| formula | space group | system | theory | remark | ΔEf [eV] |
|---|---|---|---|---|---|
| calcium magnesium sulfide (Ca4MgS5) | Immm | neutral Ca monovacancy (VCa) (site 2 of 2), 30-atom host supercell, chemical potentials taken from the elemental phases | DFT (PBEsol) | doubtful | 7.5 |
| Pt-Cu compound Pt3Cu8 | C2/m | neutral C interstitial defect (C_i), supercell of 33 atoms, under platinum-rich conditions | r2SCAN+SOC | doubtful: it includes the strain energy of another functional's geometry | 2.4 |
| Ti5Ru4Cu | P4/m | neutral N interstitial, 30-atom cell, from the pure elements | r2SCAN meta-GGA | - | -1.3 |
| Nb-V-In compound NbV4In | F-43m | neutral Nb on the In site (Nb_In), 24-atom host supercell, chemical potentials taken from the elemental phases | rSCAN | doubtful: it includes the strain energy of another functional's geometry | -0.6 |
| In6AlAs5Sb2 | P1 | neutral In on the Sb site (InSb) (next to 1 Al and 3 In), 28-atom host supercell, chemical potentials taken from the elemental phases | HSE06 hybrid DFT | doubtful: it includes the strain energy of another functional's geometry | 2.0 |
| MgLa2CBi | P4/mmm | neutral B interstitial defect (B_i), 40-atom host supercell, chemical potentials taken from the elemental phases | DFT (PBEsol) | doubtful | 2.3 |
| lanthanum gallium antimonide (La2GaSb4) | P-4m2 | neutral Ga on the La site (GaLa), 28-atom host supercell, chemical potentials taken from the elemental phases | r2SCAN meta-GGA | - | 3.8 |
| Ba-Co-Ga compound BaCo2Ga3 | Cmcm | neutral Ga monovacancy (VGa) (7-fold site), 24-atom host supercell, chemical potentials taken from the elemental phases | HSE06 hybrid DFT | doubtful: it includes the strain energy of another functional's geometry | -2.7 |
| ordered MgS0.5Te0.5 | R3m | neutral Mg monovacancy (VMg) (next to 3 S and 1 Te), 64-atom host supercell, chemical potentials taken from the elemental phases | r2SCAN meta-GGA | - | 4.6 |
| SrZnGa2Sn | Imm2 | neutral Ga vacancy (5-fold site), 25-atom cell, from the pure elements | r2SCAN+rVV10 | - | 1.2 |
| Mn-Co compound Mn5Co3 | Cmmm | neutral Co monovacancy (VCo) (next to 4 Co and 8 Mn), supercell of 32 atoms, under cobalt-rich conditions | DFT (PBEsol) | doubtful: the reference from which the result counts may be unsound | 2.6 |
| Ta2W3S9Se | R3m | neutral W vacancy (site 2 of 3), 45-atom cell, from the pure elements | optB88-vdW | doubtful: it includes the strain energy of another functional's geometry | 5.4 |
| Ti-Nb compound Ti4Nb3 | P21/m | neutral Ti on the Nb site (TiNb) (site 2 of 3), supercell of 28 atoms, under niobium-rich conditions | mBEEF | doubtful: it includes the strain energy of another functional's geometry | -0.1 |
| Ca-Mg-Rh compound CaMg8Rh4 | C2/m | neutral Mg on the Rh site (MgRh), 26-atom host supercell, chemical potentials taken from the elemental phases | HSE06 hybrid DFT | doubtful: it includes the strain energy of another functional's geometry | 1.3 |
| ordered Sc3In0.5Ga0.5 | P4/mmm | neutral Ga monovacancy (VGa), 32-atom host supercell, chemical potentials taken from the elemental phases | DFT (PBEsol) | - | 3.8 |
| TlGeVCl6 | P312 | neutral H interstitial, 27-atom cell, from the pure elements | MACE-MPA-0 (machine-learned potential) | - | 0.7 |
| Ba8Sb5Te | I-4 | neutral Sb vacancy (site 2 of 2), 28-atom cell, from the pure elements | r2SCAN meta-GGA | - | 1.6 |
| Ti-Rh-Pd compound Ti4RhPd | P4/mmm | neutral Rh on the Ti site (RhTi) (next to 4 Pd, 1 Rh and 9 Ti), 54-atom host supercell, chemical potentials taken from the elemental phases | r2SCAN meta-GGA | - | -0.2 |
| Sc-Ni-Au compound ScNi8Au3 | R3m | neutral Au monovacancy (VAu) (next to 1 Au, 12 Ni and 3 Sc), 36-atom host supercell, chemical potentials taken from the elemental phases | DFT (PBEsol) | - | 2.3 |
| Nb-Rh-Cu compound NbRh2Cu | P4/mmm | neutral Cu monovacancy (VCu), 32-atom host supercell, chemical potentials taken from the elemental phases | PET-OMat-S (machine-learned potential) | - | 1.7 |
| aluminum bromide (AlBr4) | P-1 | neutral H interstitial defect (H_i), 30-atom host supercell, chemical potentials taken from the elemental phases | DFT (PBEsol) | doubtful: it includes the strain energy of another functional's geometry | 2.2 |
| lithium barium arsenide (Li2BaAs2) | I4/mmm | neutral Li monovacancy (VLi), 45-atom host supercell, chemical potentials taken from the elemental phases | r2SCAN meta-GGA | doubtful | 1.5 |
| ordered FeGa0.5Al0.5 | Pm-3m | neutral Fe on the Ga site (FeGa) (site 2 of 2), 32-atom host supercell, chemical potentials taken from the elemental phases | PET-OMat-S (machine-learned potential) | - | -0.1 |
| Ca-Pd-Ga compound CaPd2Ga3 | P6/mmm | neutral Ca self-interstitial (Ca_i), 36-atom host supercell, chemical potentials taken from the elemental phases | r2SCAN meta-GGA | - | 1.6 |
| strontium yttrium silver selenide (SrYAgSe3) | C2/m | neutral Se monovacancy (VSe) (next to 2 Sr and 3 Y), 36-atom host supercell, chemical potentials taken from the elemental phases | PET-MAD-S 1.6 (machine-learned potential) | - | 3.7 |
| La-Au-Ag-Ga compound LaAu4AgGa2 | R-3m | neutral Ga on the Ag site (GaAg), 32-atom host supercell, chemical potentials taken from the elemental phases | PET-OMat-S (machine-learned potential) | - | -0.5 |
| Y-Ni-Bi compound Y4Ni3Bi8 | P-4m2 | neutral Ni monovacancy (VNi) (site 3 of 3), 30-atom host supercell, chemical potentials taken from the elemental phases | DFT-LDA | doubtful: it includes the strain energy of another functional's geometry | 0.4 |
| strontium molybdenum aluminum oxide (Sr4MoAlO8) | Cmmm | neutral O monovacancy (VO) (next to 1 Mo), 28-atom host supercell, chemical potentials taken from the elemental phases | r2SCAN meta-GGA | - | 5.8 |
| vanadium tungsten nitride (V2W3N5) | Cm | neutral O interstitial defect (O_i), 30-atom host supercell, chemical potentials taken from the elemental phases | HSE06 hybrid DFT | doubtful: it includes the strain energy of another functional's geometry | 4.7 |
| Zr-Al-Sn compound Zr5AlSn3 | P63/mcm | neutral Sn monovacancy (VSn), 36-atom host supercell, chemical potentials taken from the elemental phases | DFT (PBEsol) | - | 4.1 |
| VMoNbS6 | - | neutral S vacancy (next to 1 Mo and 2 Nb) in a sheet, 27-atom cell, from the pure elements | r2SCAN+rVV10 | - | 3.0 |
| scandium aluminum tungsten oxide (Sc3Al3WO12) | R3 | neutral Al monovacancy (VAl), 38-atom host supercell, chemical potentials taken from the elemental phases | DFT (PBEsol) | - | 9.9 |